Computed values

## Al₃PBi₂ (space group #156), cell parameters taken from Al₃PSb₂
HSE06 results
calculated smallest direct gap: 0.263 eV